First-principles data

DFT (r2SCAN) run on ScRu2GaC in Cmcm finished: mean interband ε2 from 800 to 2500 nm = 33
DFT (r2SCAN) run on Sr3Si5 in Cmcm finished: mean interband ε2 from 800 to 2500 nm = 16
DFT (r2SCAN) run on Ca2ScZrAs4 in P2/m finished: mean interband ε2 from 800 to 2500 nm = 14
r2SCAN+rVV10 run on VTcSe4 in Cm finished: mean interband ε2 from 800 to 2500 nm = 14
DFT (r2SCAN) run on La2MgAu4Sn3 in P-4m2 finished: mean interband ε2 from 800 to 2500 nm = 29
DFT (r2SCAN) run on V5B2S in I4/mcm finished: mean interband ε2 from 800 to 2500 nm = 41
DFT (r2SCAN) run on MgRh4Sn3 in I4/mmm finished: mean interband ε2 from 800 to 2500 nm = 27
DFT (r2SCAN) run on Sc2GaAl in P4/mmm finished: mean interband ε2 from 800 to 2500 nm = 24
DFT (r2SCAN) run on Ni6RhIr in P-6m2 finished: mean interband ε2 from 800 to 2500 nm = 54
DFT (r2SCAN) run on LaPd2Sb2 in I4/mmm finished: mean interband ε2 from 800 to 2500 nm = 28
DFT (r2SCAN) run on WNi4Pd3 in I4/mmm finished: mean interband ε2 from 800 to 2500 nm = 75
DFT (r2SCAN) run on Y2NiCuC in P4/mmm finished: mean interband ε2 from 800 to 2500 nm = 21
DFT (r2SCAN) run on SmPdSi in Pnma finished: mean interband ε2 from 800 to 2500 nm = 21
DFT (r2SCAN) run on CaRhAs2 in Pnma finished: mean interband ε2 from 800 to 2500 nm = 18
DFT (r2SCAN) run on EuRuGa in P4/nmm finished: mean interband ε2 from 800 to 2500 nm = 19
DFT (r2SCAN) run on Pt5AuZn2 in Pbam finished: mean interband ε2 from 800 to 2500 nm = 40
DFT (r2SCAN) run on SrCu2Ga2Al in Cmcm finished: mean interband ε2 from 800 to 2500 nm = 31
DFT (r2SCAN) run on VRu6Ga5 in Immm finished: mean interband ε2 from 800 to 2500 nm = 32
DFT (r2SCAN) run on Gd2PdSi3 in P6/mmm finished: mean interband ε2 from 800 to 2500 nm = 17
DFT (r2SCAN) run on La2Ni4As3P in P-4m2 finished: mean interband ε2 from 800 to 2500 nm = 31
DFT (r2SCAN) run on La2RuSn4 in Amm2 finished: mean interband ε2 from 800 to 2500 nm = 27
DFT (r2SCAN) run on Au5In2 in C2/m finished: mean interband ε2 from 800 to 2500 nm = 52
DFT (r2SCAN) run on SrAu5In in I-4m2 finished: mean interband ε2 from 800 to 2500 nm = 42
DFT (r2SCAN) run on Mg2Au4ZnIn in R-3m finished: mean interband ε2 from 800 to 2500 nm = 35
DFT (r2SCAN) run on SrIr2Zn2B in P4/mmm finished: mean interband ε2 from 800 to 2500 nm = 11
DFT (r2SCAN) run on Rh2TaSi in I4/mmm finished: mean interband ε2 from 800 to 2500 nm = 27
DFT (r2SCAN) run on V2CoRh in P4/mmm finished: mean interband ε2 from 800 to 2500 nm = 40
r2SCAN+rVV10 run on NiPdTaTe3 in P2_1/m finished: mean interband ε2 from 800 to 2500 nm = 13
DFT (r2SCAN) run on Cu3Zn13 in Amm2 finished: mean interband ε2 from 800 to 2500 nm = 13
DFT (r2SCAN) run on La2MgSi3 in Fmmm finished: mean interband ε2 from 800 to 2500 nm = 33
r2SCAN+rVV10 run on La2YCBi in P4/mmm finished: mean interband ε2 from 800 to 2500 nm = 19
r2SCAN+rVV10 run on Ba4BiP in P4/mmm finished: mean interband ε2 from 800 to 2500 nm = 4.4